Q: What does DFT-HSE06 give for interstitial Co in monoclinic HfO2 [P21/c] (net spin 0 μB at charge -1 and 1 μB at charge -2) (remark: a lower electronic state was found; one charge is never the lowest (negative U); the host also self-traps holes; such energies were too low in their lab check)?
A: The vertical photoluminescence energy for hole capture at charge -2 is 2.38 eV.